Cd4Zn2SeS5 (P3m1, trigonal) by PBE → mean electron mass 0.12 electron masses
SnSi4Ge5 (Cm) by GFN1-xTB (tight binding) (remark: doubtful) → mean electron mass 0.34 electron masses
CaY2Ta2O9 (I4/mmm), at 4 GPa by PBEsol → mean electron mass 0.41 electron masses
Sn3S4Se2, two-dimensional (2D) nanosheet by GLLB-SC (remark: doubtful) → mean electron mass 0.37 electron masses
PbCd5S2Se4 (Cm, monoclinic), ε_[010] = -1.5%, uniaxial by r2SCAN → mean electron mass 0.22 electron masses
GaAl3As4 (Cc) by PBEsol (remark: doubtful) → mean electron mass 0.10 electron masses
Y3In2Al3N8 (Cm), -2.4% biaxial strain in the (001) plane by PBEsol (remark: doubtful) → mean electron mass 0.46 electron masses
GeSi2 (P-3m1, trigonal), (0001) in-plane biaxial strain of +2% by PBEsol → mean electron mass 0.28 electron masses